DFT results

With LAK on r²SCAN geometries, we obtain for a Zn atom (bonded to 4 O; 2.16 Å from the defect) at an O vacancy holding one H (charge +1; as H on metal; the missing O was bonded to 2 In and 2 Zn; nearest metals In at 2.0 Å, Zn at 2.2 Å, In at 2.2 Å, Zn at 2.3 Å and Ga at 3.4 Å) in a-InGaZnO$_4$ at a low density of 5.24 g/cm³ (remark: such values missed their lab check; a learned potential made the glass) a QCC C_Q for Zn-67 of 39.0 MHz.